## monoclinic Mg2Nb2O7 (No. 12), (021) surface, outermost layer O, subsurface O, from the bulk band edges
HSE06 results
ionization potential: 9.44 eV

## chalcopyrite Ga0.5Al0.5N, native aluminum interstitial, in the growth environment that most promotes this defect
r²SCAN with HSE06 band edges results
remark: further charges may be stable
defect formation energy of the +3 charge state for EF at the valence band edge: -0.85 eV

## Zn0.2Mg1.8PN3 (Cmc21), random alloy
r2SCAN results
ΔE_mix: 0.5 meV/atom
interaction parameter Ω: 0.017 eV per shared site
crystal density: 3.34 g/cm³
(V − V_Vegard)/V_Vegard: 0.0 %

## tetragonal Ag2MgGeO4 (No. 82), lithium substituting for magnesium
HSE06 results
remark: further charges may be stable
(0/-1) acceptor level above the valence band: 0.62 eV
(0/-1) acceptor level below the conduction band: 1.36 eV

## tetragonal Sc3ZrCu4 (No. 123), (110) surface, outermost layer Sc3ZrCu4, subsurface Sc3ZrCu4
r2SCAN results
work function φ: 3.61 eV

## SiSeS (P21/c), Fe on Si's site
r²SCAN+rVV10 with HSE06 band edges results
spectral width of the emission at T = 300 K (e⁻ capture, initial q = 0): 0.35 eV

## InAl2Sb3 (Cc), Sb on Al's site, site 4a at 0.0 0.42 1.0, in the growth that favours it most
r²SCAN+rVV10 with HSE06 band edges results
defect formation energy of the -4 charge state for EF at the valence band edge: 8.50 eV

## tetragonal BaMnSbF (No. 129), (101) surface, outermost layer Sb, subsurface MnF
r²SCAN+rVV10 results
Mn magnetic moment (topmost sites, within atomic spheres): 4.16 Bohr magnetons